{"compound": "AuV3O6", "space_group": "P21/c", "method": "r2SCAN+U", "remark": "the magnetic order is undecided", "maximum local magnetic moment [μB]": 1.14, "magnetization [T]": 0.33, "magnitude of the spin polarisation of the Fermi-level density of states [%]": 69, "energy gain of the FM state over the most stable alternative spin configuration [meV per magnetic atom]": 0.0}
{"compound": "hexagonal Al9 Mn4", "space_group": "#194", "method": "r²SCAN", "remark": "the magnetic order is undecided", "maximum local magnetic moment [μB]": 2.76, "magnetization [T]": 0.00, "magnitude of the spin polarisation of the Fermi-level density of states [%]": 0.00, "energy gain of the FM state over the most stable alternative spin configuration [meV per magnetic atom]": -19.4}
{"compound": "monoclinic Mn1 S6 W1 Zn2", "space_group": "#7", "method": "r2SCAN+rVV10", "maximum local magnetic moment [μB]": 2.86, "magnetization [T]": 0.00, "energy gain of the FM state over the most stable alternative spin configuration [meV per magnetic atom]": -28}
{"compound": "orthorhombic Co2 O4 Si1", "space_group": "#70", "observed": "Co2 O4 Si1 (Pnma): ordered moment = 3.35 μB (single crystal, for Co, Co2 site (4c), neutron diffraction)", "method": "r²SCAN", "maximum local magnetic moment [μB]": 2.52, "magnetization [T]": 0.00, "energy gain of the FM state over the most stable alternative spin configuration [meV per magnetic atom]": -12}
{"compound": "monoclinic Si1 Y8", "space_group": "#12", "method": "r²SCAN", "maximum local magnetic moment [μB]": 0.42, "magnetization [T]": 0.00, "magnitude of the spin polarisation of the Fermi-level density of states [%]": 0.00, "energy gain of the FM state over the most stable alternative spin configuration [meV per magnetic atom]": -21}
{"compound": "orthorhombic Gd3 Ni2 Pb1", "space_group": "#59", "method": "r²SCAN", "remark": "the magnetic order is undecided", "maximum local magnetic moment [μB]": 7.14, "magnetization [T]": 0.00, "magnitude of the spin polarisation of the Fermi-level density of states [%]": 0.00, "energy gain of the FM state over the most stable alternative spin configuration [meV per magnetic atom]": -1}
{"compound": "monoclinic Ba1 Fe2 O6 Ti1", "space_group": "#5", "method": "r2SCAN+U", "maximum local magnetic moment [μB]": 3.95, "magnetization [T]": 0.00, "energy gain of the FM state over the most stable alternative spin configuration [meV per magnetic atom]": -87}
{"compound": "orthorhombic Al2 Ni2 O5", "space_group": "#51", "method": "r2SCAN+U+rVV10", "maximum local magnetic moment [μB]": 1.68, "magnetization [T]": 0.00, "energy gain of the FM state over the most stable alternative spin configuration [meV per magnetic atom]": -72}
{"compound": "cubic Fe3 Ir1 O6", "space_group": "#206", "method": "HSE", "maximum local magnetic moment [μB]": 3.98, "magnetization [T]": 0.00}
{"compound": "BaCa2MnPHF4", "space_group": "R3m", "method": "r²SCAN", "maximum local magnetic moment [μB]": 3.31, "magnetization [T]": 0.00, "energy gain of the FM state over the most stable alternative spin configuration [meV per magnetic atom]": -200.4}
{"compound": "Li2FeGe", "space_group": "F-43m", "method": "r²SCAN", "maximum local magnetic moment [μB]": 2.92, "magnetization [T]": 0.00, "magnitude of the spin polarisation of the Fermi-level density of states [%]": 0.00, "energy gain of the FM state over the most stable alternative spin configuration [meV per magnetic atom]": -165}
{"compound": "triclinic Bi4 Cr2 Sn1", "space_group": "#2", "method": "r2SCAN+rVV10", "maximum local magnetic moment [μB]": 2.88, "magnetization [T]": 0.00, "magnitude of the spin polarisation of the Fermi-level density of states [%]": 0.00}